Simulation summary

crystal  system  functional  remark  result
(101) surface of α-cristobalite SiO2 with 4.9 Q³ silanols/nm²  band of the antisymmetric C-H stretch of CH3 bonded to N (the lower in wavenumber of 2 such; 2 modes per cell) at the reacting site before the step O-Hf(C5H5)(NMe2)(OH)* + H2O → O-Hf(C5H5)(OH)2* + HNMe2 (earlier: HfCp(NMe2)3 binds at O-H and loses NMe2 as HNMe2, then H2O replaces the grafted group's NMe2 with OH, releasing HNMe2), computational cell 1.6 nm² in area  r2SCAN+rVV10  -  mean bond distance of the stretching bonds 1.100 Å; Cartesian harmonic force constant k coupling the two atoms along their bond 27.8 eV/Å²
NH2/H-terminated Si(100)-(2×1) (one of each per dimer, all NH2 on the same side of the dimer row)  band of the antisymmetric C-H stretch of CH3 bonded to N (the higher in wavenumber of 2 such; 3 modes per cell) at the reacting site after the step N-H* + Hf(NEtMe)4 → N-Hf(NEtMe)3* + HNEtMe, computational cell 1.2 nm² in area  PBEsol  the product may have lower forms  mean bond distance of the stretching bonds 1.105 Å